Simulation summary

1. Ca6 Li1 N3 Na2 Se3 (space group #12): DFT-r2SCAN minimum first-shell coordination distance d_min of Na 2.285 Å, longest Na–neighbour distance in the first coordination sphere 2.326 Å